Calculated properties

We ran LDA on C34H44 (P-1, #2) (P = 3 GPa) (remark: doubtful) and found that its reciprocal of the direction-averaged inverse hole effective mass is 3.963 mₑ.
We ran r2SCAN+D3(BJ) on S2Sc2Se (R-3m, #166) and found that its reciprocal of the direction-averaged inverse hole effective mass is 0.941 mₑ, its shear modulus (VRH average) is 21.86 GPa, its E_VRH is 55.62 GPa, its C11 is 120.4 GPa and its C12 is 32.09 GPa.
When AsGaInP (Pmm2, #25) (under biaxial strain of -1.6% in the (001) plane) is calculated with PBEsol, the reciprocal of the direction-averaged inverse hole effective mass is 0.074 mₑ, the E_strain is 4.057 meV per atom and the mean biaxial stress (tension positive) is -1.680 GPa.
We ran r2SCAN+D3(BJ) on Xe (P63/mmc, #194) (P = 6 GPa) and found that its reciprocal of the direction-averaged inverse hole effective mass is 0.836 mₑ.
When open-framework Si (Si24) (Cmcm) (+0.8% uniaxial strain along [001]) is calculated with MS0, the reciprocal of the direction-averaged inverse hole effective mass is 0.339 mₑ, the E_strain is 0.638 meV per atom and the axial stress under uniaxial loading (tensile positive) is 1.195 GPa. When unstrained Si (Fd-3m) is measured, the hole mass is 0.49 m_e (300 K).
We ran LDA on C22H12O2 (P1, #1) and found that its reciprocal of the direction-averaged inverse hole effective mass is 3.563 mₑ.
We ran EV93 on CaIn2O6Si (Cc, #9) (biaxially strained by -3.6% in the (001) plane, cell otherwise fixed) (remark: doubtful) and found that its reciprocal of the direction-averaged inverse hole effective mass is 2.351 mₑ.
We ran TM on N10Ta3V3 (Amm2, #38) (biaxially strained by +1% in the (001) plane, cell otherwise fixed) and found that its reciprocal of the direction-averaged inverse hole effective mass is 0.468 mₑ.
When Ag3CuHg2S8Si2 (P1, #1) (P = 0.5 GPa) is calculated with r2SCAN, the reciprocal of the direction-averaged inverse hole effective mass is 0.688 mₑ.
When Na2O3Pt (C2/m, #12) is calculated with r2SCAN (remark: doubtful), the reciprocal of the direction-averaged inverse hole effective mass is 1.754 mₑ.
We ran r2SCAN+D3(BJ)-ATM on C4H2N4S4 (C2/c, #15) (P = 4.5 GPa) (remark: doubtful) and found that its reciprocal of the direction-averaged inverse hole effective mass is 2.254 mₑ.
When OP2S2 (C2/m, #12) is calculated with r2SCAN+D4, the reciprocal of the direction-averaged inverse hole effective mass is 1.188 mₑ.